iPrOH adsorbed on Si(100)-(2×1), with one OH and one H on each dimer, and every OH on the same side of the row (not dissociated, surface concentration 0.85E14 cm-2) was studied in HSE06-D3//r²SCAN+rVV10 (remark: not checked against measurements), where its adsorption energy, negative when adsorption is favourable equals -0.85 eV.

MoO2Cl2 on the fully Si–OH terminated 4H-SiC(0001) surface (not dissociated, surface concentration 1.02E14 cm-2) was studied in RPBE-D3//r²SCAN+rVV10 (remark: not checked against measurements; an idealized termination), where its adsorption energy, negative when adsorption is favourable equals -0.39 eV.